Q: What does PET-MAD-S 1.6 (machine-learned potential) give for ZrTaBSn in P3m1, #156?
A: The V/N is 17.7 Å^3/atom.

Task: estimate the BEEF-vdW result for lanthanum yttrium arsenide (LaY5As6) in C2/m, #12 (remark: doubtful: it includes the strain energy of another functional's geometry).
Answer: heat of formation -1.53 eV/atom

Task: estimate the HSE06 result for Mg3Cd2HgTe6 in Cm (-3% uniaxial strain along [100]).
Answer: longest Te–X distance (X = first-shell neighbor) 2.841 Å and strain averaged over the two transverse directions 1.015 %

Q: What does PBEsol give for tantalum nickel boride (TaNiB) in Cmcm, #63 (under an applied pressure of 8 GPa)?
A: The DOS near EF (about ±0.2 eV) is 0.338 states/eV per atom.

Q: What does r2SCAN+SOC give for Sc6CuTeSe in P-62c, #190?
A: The V/N is 20.9 Å^3/atom.

Task: estimate the PBEsol+DMFT result for titanium manganese chromium oxide (TiMnCrO6) in P312, #149 (strained +2.4% in shear between [0001] and [1-100]) (remark: not the ground state).
Answer: largest lasting magnetic moment of any d shell in the paramagnetic regime 2.870 μ_B and largest instantaneous d-shell magnetic moment 3.083 μ_B

Task: estimate the HSE06 result for Mg5PdIn2 in I4/mmm (-0.5% biaxial strain in the (001) plane) (remark: doubtful).
Answer: DOS near EF (about ±0.2 eV) 0.363 states/eV per atom

Task: estimate the PBEsol+D3(BJ) result for Ag2SnSe2Te in Cmc2_1, #36.
Answer: V/N 27.8 Å^3/atom

Q: What does mTASK give for Ba2In5Al3 in P-4m2 (at 2 GPa)?
A: The DOS near EF (about ±0.2 eV) is 0.210 states/eV per atom.

Q: What does r2SCAN+rVV10+SOC give for Ga2Te2ClBr in Cm, #8?
A: The calculated bandgap energy is 1.15 eV.

Task: estimate the PET-MAD-S 1.6 (machine-learned potential) result for Hf4Te5S in C2/m.
Answer: heat of formation -1.01 eV/atom

Task: estimate the LDA result for BaRhCoSnSi in Imm2, #44.
Answer: V/N 20.4 Å^3/atom

Q: What does PET-OMAD-S (machine-learned potential) give for Sr3PtAl2InGe2 in Amm2?
A: The softest optical mode frequency at q = 0 (negative if unstable) is 85.09 cm⁻¹.

Task: estimate the MACE-MPA-0 (machine-learned potential) result for lanthanum iron aluminum oxide (La2FeAlO6) in C2/m, #12 (biaxial ε∥ = +2%, (001) plane).
Answer: V/N 12.2 Å^3/atom

Task: estimate the evGW0@r2SCAN result for C7H4BrNS in P2_1, #4 (under an applied pressure of 4.5 GPa).
Answer: calculated bandgap energy 3.99 eV

Q: What does PBEsol+DMFT give for the Co-Ni-In compound Co2NiIn3 in P4/mmm, #123?
A: The largest lasting magnetic moment of any d shell in the paramagnetic regime is 0.424 μ_B, the largest instantaneous d-shell magnetic moment is 1.415 μ_B and the quasiparticle mass enhancement is 1.758.